Simulation summary

## CCl₃F₃Ge [#12]
r²SCAN+D3(BJ) results
remark: doubtful
reciprocal of the direction-averaged inverse hole effective mass: 4.574 m₀